A defect pair of a calcium substitutional on gallium and a silicon substitutional on gallium in GaN (charge 0, C1 symmetry, local vibrational mode: the 3rd highest of 9, mainly a stretch of N-Si) was studied in r2SCAN (remark: may lie within the host's longitudinal optical band), where its share of the mode's kinetic energy (on an N 1.79 Å from the defect's Si) equals 0.48, its share of the mode's kinetic energy (on the defect's Si) equals 0.14, its share of the mode's kinetic energy (on a nearby N) equals 0.07 and its share of the mode's kinetic energy (on an N 1.80 Å from the defect's Si) equals 0.03. A defect pair of a phosphorus antisite on the indium site and a phosphorus antisite on the indium site in InP (charge 0, C1 symmetry, local vibrational mode: the 13th highest of 15 found about its light atoms, in a phonon gap) was studied in r2SCAN (remark: further local modes may be missing), where its share of the mode's kinetic energy (on the defect's P with the longer distance to its nearest P) equals 0.36, its share of the mode's kinetic energy (on a P 2.19 Å from the defect's P) equals 0.13, its share of the mode's kinetic energy (on the defect's P with the shorter distance to its nearest P) equals 0.08, its share of the mode's kinetic energy (on a P 2.27 Å from the defect's P) equals 0.07, its share of the mode's kinetic energy (on a P 2.28 Å from the defect's P) equals 0.06 and its share of the mode's kinetic energy (on a P 2.29 Å from the defect's P) equals 0.05.